r2SCAN+rVV10 run on (0001) face of AlN with three quarters of its outermost aluminum atoms bound to OH and the remainder to H2O, N atom (in C2H8N, which has no bond to the surface; bonded to 2 H and 2 C; donating 2 H bonds to O) of reacted HNMe2 (turned into C2H8N (with H from the slab, with no bond to the surface)), coverage 1.00 per nm² (remark: the slab has an unscreened polarization field; the surface is metastable, as it has a lower form; other products may be lower) finished: d_min(N–H) = 1.04 Å, longest N-H bond distance = 1.09 Å, N–C bond length = 1.47 Å, closest H···O contact among donated hydrogen bonds = 1.49 Å, height above the topmost non-hydrogen atom of the adsorbate-free surface = 1.9 Å